According to r2SCAN, BaIr2P2 [P3_221, #154] (temperature: 300) has a lattice thermal conductivity in its best direction at 300 K by the Boltzmann equation in r2SCAN of 8.40 W/(m K), a mean lattice thermal conductivity with one isotope of each element at 300 K by the Boltzmann equation in r2SCAN of 6.65 W/(m K), a share of the heat-carrying phonons' scattering that is by four-phonon collisions at 300 K by the Boltzmann equation in r2SCAN of 3.2 %, a free path beyond which half of the heat is carried at 300 K by the Boltzmann equation in r2SCAN of 69.7 nm, a lattice thermal conductivity along a at 300 K by the Boltzmann equation in r2SCAN of 5.69 W/(m K) and a lattice thermal conductivity along b at 300 K by the Boltzmann equation in r2SCAN of 5.69 W/(m K).
According to r²SCAN+rVV10, Hg2BeTe3 [Cc, #9] (temperature: 300) has a lattice thermal conductivity in its best direction at 300 K by the Boltzmann equation in r2SCAN of 0.80 W/(m K), a mean lattice thermal conductivity with one isotope of each element at 300 K by the Boltzmann equation in r2SCAN of 0.67 W/(m K), a share of the heat-carrying phonons' scattering that is by four-phonon collisions at 300 K by the Boltzmann equation in r2SCAN of 27.5 %, a free path beyond which half of the heat is carried at 300 K by the Boltzmann equation in r2SCAN of 51.6 nm, a lattice thermal conductivity along a at 300 K by the Boltzmann equation in r2SCAN of 0.68 W/(m K) and a lattice thermal conductivity along b at 300 K by the Boltzmann equation in r2SCAN of 0.56 W/(m K).
At the r²SCAN+rVV10 level, Cs3K2SnP3 [P2_1/c, #14] (temperature: 300) shows a lattice thermal conductivity in its best direction at 300 K by the Boltzmann equation in r2SCAN of 0.49 W/(m K), a mean lattice thermal conductivity with one isotope of each element at 300 K by the Boltzmann equation in r2SCAN of 0.45 W/(m K), a share of the heat-carrying phonons' scattering that is by four-phonon collisions at 300 K by the Boltzmann equation in r2SCAN of 12.1 %, a free path beyond which half of the heat is carried at 300 K by the Boltzmann equation in r2SCAN of 21.1 nm, a lattice thermal conductivity along a at 300 K by the Boltzmann equation in r2SCAN of 0.49 W/(m K) and a lattice thermal conductivity along b at 300 K by the Boltzmann equation in r2SCAN of 0.42 W/(m K).
According to r2SCAN, MgGaAlO4 [Imma, #74] (temperature: 300) has a lattice thermal conductivity in its best direction at 300 K by the Boltzmann equation in r2SCAN of 41.66 W/(m K), a mean lattice thermal conductivity with one isotope of each element at 300 K by the Boltzmann equation in r2SCAN of 41.16 W/(m K), a share of the heat-carrying phonons' scattering that is by four-phonon collisions at 300 K by the Boltzmann equation in r2SCAN of 2.3 %, a free path beyond which half of the heat is carried at 300 K by the Boltzmann equation in r2SCAN of 123.5 nm, a lattice thermal conductivity along a at 300 K by the Boltzmann equation in r2SCAN of 38.26 W/(m K) and a lattice thermal conductivity along b at 300 K by the Boltzmann equation in r2SCAN of 40.93 W/(m K).
At the r²SCAN+rVV10 level, BeGeN2 [Pmc2_1, #26] shows a lattice thermal conductivity in its best direction at 300 K by the Boltzmann equation in r2SCAN of 134.73 W/(m K).
At the r2SCAN level, Ba4Ca2NdAgHf8O24 [Pmm2] shows a lattice thermal conductivity in its best direction at 300 K by the Boltzmann equation in r2SCAN of 2.07 W/(m K).
According to r2SCAN, ZnGeTeO6 [P321, #150] (temperature: 300) has a lattice thermal conductivity in its best direction at 300 K by the Boltzmann equation in r2SCAN of 7.70 W/(m K), a mean lattice thermal conductivity with one isotope of each element at 300 K by the Boltzmann equation in r2SCAN of 7.49 W/(m K), a share of the heat-carrying phonons' scattering that is by four-phonon collisions at 300 K by the Boltzmann equation in r2SCAN of 5.5 %, a free path beyond which half of the heat is carried at 300 K by the Boltzmann equation in r2SCAN of 65.2 nm, a lattice thermal conductivity along a at 300 K by the Boltzmann equation in r2SCAN of 7.70 W/(m K) and a lattice thermal conductivity along b at 300 K by the Boltzmann equation in r2SCAN of 7.70 W/(m K).
At the r²SCAN+rVV10 level, wurtzite beryllium telluride (temperature: 300) shows a lattice thermal conductivity in its best direction at 300 K by the Boltzmann equation in r2SCAN of 66.02 W/(m K), a mean lattice thermal conductivity with one isotope of each element at 300 K by the Boltzmann equation in r2SCAN of 127.68 W/(m K), a share of the heat-carrying phonons' scattering that is by four-phonon collisions at 300 K by the Boltzmann equation in r2SCAN of 10.9 %, a free path beyond which half of the heat is carried at 300 K by the Boltzmann equation in r2SCAN of 144.1 nm, a lattice thermal conductivity along a at 300 K by the Boltzmann equation in r2SCAN of 66.02 W/(m K) and a lattice thermal conductivity along b at 300 K by the Boltzmann equation in r2SCAN of 66.02 W/(m K).
According to r²SCAN+rVV10, ordered Mg0.2Cd0.8Te [I-4m2, #119] has a lattice thermal conductivity in its best direction at 300 K by the Boltzmann equation in r2SCAN of 3.77 W/(m K).
According to r2SCAN, sillimanite (Al2SiO5) (temperature: 300) has a lattice thermal conductivity in its best direction at 300 K by the Boltzmann equation in r2SCAN of 28.50 W/(m K), a mean lattice thermal conductivity with one isotope of each element at 300 K by the Boltzmann equation in r2SCAN of 18.76 W/(m K), a share of the heat-carrying phonons' scattering that is by four-phonon collisions at 300 K by the Boltzmann equation in r2SCAN of 8.9 %, a free path beyond which half of the heat is carried at 300 K by the Boltzmann equation in r2SCAN of 50.0 nm, a lattice thermal conductivity along a at 300 K by the Boltzmann equation in r2SCAN of 13.12 W/(m K) and a lattice thermal conductivity along b at 300 K by the Boltzmann equation in r2SCAN of 14.09 W/(m K). When it is measured, the thermal conductivity is 9.092 W/(m K) (sillimanite, 298 K).
At the r2SCAN level, bixbyite yttrium oxide (temperature: 300, grain: 20) shows a lattice thermal conductivity in its best direction at 300 K by the Boltzmann equation in r2SCAN of 13.29 W/(m K), a mean lattice thermal conductivity with one isotope of each element at 300 K by the Boltzmann equation in r2SCAN of 13.37 W/(m K), a share of the heat-carrying phonons' scattering that is by four-phonon collisions at 300 K by the Boltzmann equation in r2SCAN of 1.9 %, a free path beyond which half of the heat is carried at 300 K by the Boltzmann equation in r2SCAN of 132.6 nm, a lattice thermal conductivity along a at 300 K by the Boltzmann equation in r2SCAN of 13.29 W/(m K) and a lattice thermal conductivity along b at 300 K by the Boltzmann equation in r2SCAN of 13.29 W/(m K). Experimentally, it has a thermal conductivity of 13.4 W/(m K) (single crystal, undoped).
At the r²SCAN+rVV10 level, CuMgHg2GaTe5 [C222_1, #20] (temperature: 300) shows a lattice thermal conductivity in its best direction at 300 K by the Boltzmann equation in r2SCAN of 0.78 W/(m K), a mean lattice thermal conductivity with one isotope of each element at 300 K by the Boltzmann equation in r2SCAN of 0.64 W/(m K), a share of the heat-carrying phonons' scattering that is by four-phonon collisions in r2SCAN with dispersion forces at 300 K of 36 %, a free path beyond which half of the heat is carried at 300 K by the Boltzmann equation in r2SCAN of 6.1 nm, a lattice thermal conductivity along a at 300 K by the Boltzmann equation in r2SCAN of 0.78 W/(m K) and a lattice thermal conductivity along b at 300 K by the Boltzmann equation in r2SCAN of 0.35 W/(m K).